Simulation summary

Bi2NiO5 in P21/c
functional: r2SCAN+U+rVV10
mass per unit volume: 9.00 g/cm³
energy relative to competing phases: 57 meV atom⁻¹

orthorhombic ordered Sc0.8Al0.2N in Pmn21
functional: r²SCAN
mass per unit volume: 4.09 g/cm³
energy relative to competing phases: 39 meV atom⁻¹
crystal binding energy relative to isolated atoms: 6.40 eV per atom

monoclinic diphosphorus triselenide (P2Se3) in P21/c
functional: r2SCAN+rVV10
mass per unit volume: 3.93 g/cm³
energy relative to competing phases: -2 meV atom⁻¹
crystal binding energy relative to isolated atoms: 3.11 eV per atom

WC-type ruthenium monoboride, no spin
functional: r²SCAN
mass per unit volume: 9.24 g/cm³
crystal binding energy relative to isolated atoms: 6.60 eV per atom
DOS at EF: 0.252 per eV per atom

tetragonal GaMoSi2 in P42/mnm
functional: r²SCAN
mass per unit volume: 5.24 g/cm³
crystal binding energy relative to isolated atoms: 4.47 eV per atom

orthorhombic Al3Co6Fe2Zr in Immm
functional: r²SCAN
mass per unit volume: 7.26 g/cm³
energy relative to competing phases: 51 meV atom⁻¹
crystal binding energy relative to isolated atoms: 4.88 eV per atom
DOS at EF: 0.17 per eV per atom

monoclinic Ni7Cu2O12 in C2/m
functional: r2SCAN+U
mass per unit volume: 5.76 g/cm³
energy relative to competing phases: 41 meV atom⁻¹

monoclinic scandium vanadate (ScVO4) in P2/c
functional: r²SCAN
mass per unit volume: 4.34 g/cm³
crystal binding energy relative to isolated atoms: 6.41 eV per atom
lab value: ScVO4 (I41/amd): density 3600 kg/m³